Within PBEsol, RuPd2NiGe4 [Pm] is found to have a volume of 14.8 Å³ per atom.
Within PBEsol, ZrNbN2 [P4/mmm] (-3% biaxial strain in the (001) plane) is found to have a lattice constant a of 3.057 Å, a lattice constant c of 4.508 Å, a density of 8.361 g/cm³, a mean distance to the nearest neighbour of 2.162 Å, a shortest distance from Nb to its first shell of neighbours of 2.162 Å and a longest distance from Nb to its first shell of neighbours of 2.254 Å.
Within PBEsol, PdPt$_7$GeSi$_7$ [Pm] (+3% biaxial strain in the (001) plane) is found to have a volume of 15.5 Å³ per atom.
SnSi$_3$ [Fmm2] (+1% uniaxial strain along [001]) was studied in PBEsol (remark: without LO-TO splitting), where its highest zone-center phonon frequency equals 469 cm⁻¹.